We ran HSE06 on r²SCAN geometries on O interstitial at the Sb-core 30° Shockley partial dislocation in gallium antimonide in F-43m (Burgers vector 1/6⟨112⟩, line along ⟨110⟩, glide plane (111), core structure: glide set, with its core atoms paired along the line, one defect per 17.3 Å of line) (remark: the same calculation in r2SCAN missed its lab check in Si; an electronic state is unsure) and found that its binding energy to the dislocation (positive if they attract, Fermi level 0.1 eV above the valence band) is 0.61 eV and its binding energy to the dislocation (positive if they attract, Fermi level 0.65 eV above the valence band) is 0.81 eV.

We ran r²SCAN + Kubo-Greenwood on PBEsol geometries on randomly distributed substitutional V on Ir sites in iridium in Fm-3m (2.9 per 100 lattice sites, atoms at rest, averaged over directions) (remark: spin-orbit coupling, which is left out, would probably raise it) and found that its residual resistivity is 6.9 μΩ cm and its residual resistivity per defect concentration is 2.4 μΩ cm per % of sites.

We ran rev-vdW-DF2 on the reaction SiH2Cl2* → SiH2Cl* + Cl* on Si-terminated NiSi2(111) precovered with 8.7 Cl per nm² (1.15 nm² cell) (remark: this method missed its lab check on clean surfaces' barriers; the barrier may be too high, as the path starts above the reactants' lowest state; the surface itself rearranges; the layer rearranges into a higher form than its reference, and a lower one may exist; it binds differently on the clean surface) and found that its energy of the transition state less that on the clean surface, both relative to the gas is 2.59 eV.

We ran RPBE//rev-vdW-DF2 on SiH4* scission to SiH3* + H* on Si-terminated RhSi (011) (MnP structure type, axis convention b < a < c) precovered by 8.8 Cl nm⁻² (1.58 nm² cell) (remark: any barrier to entering the layer is left out; the saddle is mainly another motion than the bond's breaking) and found that its energy of the transition state relative to the gas-phase reactant is 1.23 eV.

We ran rev-vdW-DF2 on the ALD surface step N2H4* + I* → NH2NH* + HI* on Mo(321) with 5.4 nm⁻² of preadsorbed I (1.11 nm² cell) (remark: the layer rearranges into a higher form than its reference, and a lower one may exist) and found that its N-H distance in the transition state (breaking bond) is 1.58 Å, its H-I distance in the transition state (forming bond) is 1.75 Å, its magnitude of the transition state's imaginary frequency (rigid slab) is 332 cm-1, its net Bader charge on the adsorbate in the transition state is -0.49 e and its zero-point correction to the forward barrier is -0.19 eV.

We ran r²SCAN on a substitutional nickel impurity at the tantalum site in LiNbO3-type lithium tantalate and found that its distance from the Ni atom to its nearest neighbour, O (charge +3) is 1.77 Å, its displacement of the Ni atom from the lattice site (charge +3) is 0.52 Å, its distance from the Ni atom to its nearest neighbour, O (charge +2) is 1.78 Å, its displacement of the Ni atom from the lattice site (charge +2) is 0.45 Å, its distance from the Ni atom to its nearest neighbour, O (charge +1) is 1.84 Å and its displacement of the Ni atom from the lattice site (charge +1) is 0.32 Å.

We ran r²SCAN on a vacant selenium site in zinc selenide (in its lowest form at each charge) (remark: not checked against measurements) and found that its lowest principal value of the elastic dipole (positive if it expands the crystal) (charge 0) is -12.9 eV, its middle principal value of the elastic dipole (positive if it expands the crystal) (charge 0) is -12.9 eV and its highest principal value of the elastic dipole (positive if it expands the crystal) (charge 0) is -4.8 eV.

We ran r²SCAN+rVV10//rev-vdW-DF2 on the elementary step MoCl4(ads) + H(ads) → MoCl3(ads) + HCl(ads) on Si-terminated Mo3Si(110) at a precoverage of 14.8 H nm⁻² (1.35 nm² cell) (remark: the same calculation in rev-vdW-DF2 missed its lab check on clean surfaces' barriers; an adsorbed state may be short-lived; the layer rearranges into a higher form than its reference, and a lower one may exist; the barrier may be too low, as DFT didn't follow the whole path; only an estimate, as no saddle converged) and found that its activation barrier from the separately adsorbed reactants is 2.97 eV.

When Pd on Ge's site in diamond-cubic Ge in Fd-3m (net spin 0 μB at charge 0 and 1 μB at charge -1) is calculated with HSE (remark: the spin is unsure; such energies were too low in their lab check), the vertical emission energy if radiative (electron capture at charge 0) is 0.23 eV, the vertical photoionization energy (electron release from charge -1) is 0.49 eV, the vertical emission energy if radiative (hole capture at charge -1) is 0.30 eV and the vertical photoionization energy (hole release from charge 0) is 0.56 eV.

We ran PBEsol on HSE06 geometries on an O vacancy with added 2 F (charge +2; 0.3 Å into the orthorhombic Hf0.5Zr0.5O2 from the interface; nearest its centre are F at 1.3 Å, Hf at 1.3 Å and O at 1.7 Å) in a stack of interface model of orthorhombic Hf0.5Zr0.5O2(100) on a-SiO2 (remark: atoms' shifts narrowly missed their lab check; one small model of the interface; the alloy is an ordered stand-in; the defect has rebonded away from its first site) and found that its initial-state Hf 4f binding-energy shift caused by the defect (one atom 1.3 Å from the defect's centre) is 1.34 eV, its initial-state O 1s binding-energy shift caused by the defect (one atom 1.7 Å from the defect's centre) is 0.59 eV, its initial-state O 1s binding-energy shift caused by the defect (one atom 2.2 Å from the defect's centre) is 3.06 eV, its initial-state O 1s binding-energy shift caused by the defect (one atom 2.5 Å from the defect's centre) is 2.97 eV, its initial-state Si 2p binding-energy shift caused by the defect (one atom 2.6 Å from the defect's centre) is 1.33 eV and its initial-state O 1s binding-energy shift caused by the defect (one atom 2.7 Å from the defect's centre) is 0.64 eV.

We ran r²SCAN on the complex formed by indium on a lattice site and chromium in an interstitial position in silicon (net spin 4 μB at charge +1 and 5 μB at charge 0) (remark: such values missed their lab check) and found that its relaxation energy (charge +1, from the geometry of charge 0) is 0.07 eV, its Huang Rhys factor (charge +1, from the geometry of charge 0) is 3.8, its effective phonon energy (charge +1, along the +1/0 configuration coordinate) is 17 meV, its relaxation energy (charge 0, from the geometry of charge +1) is 0.07 eV, its Huang Rhys factor (charge 0, from the geometry of charge +1) is 3.9 and its effective phonon energy (charge 0, along the +1/0 configuration coordinate) is 17 meV.

We ran r²SCAN on HSE06 geometries on the complex formed by a substitutional magnesium impurity at the gallium site and a substitutional manganese impurity at the gallium site in gallium nitride (charge 0, spin 3/2, about Cs symmetry, nucleus: Ga with 4 N at 1.90 to 2.01 Å, 3.23 Å from the atom with the most spin, mean of 2 alike) (remark: the isotropic part lacks core polarization; in a test radical the isotropic part was over 25% off the all-electron value) and found that its isotropic ⁶⁹Ga hyperfine coupling a is 30.1 MHz and its axial ⁶⁹Ga hyperfine coupling b (A∥ = a + 2b) is 1.68 MHz.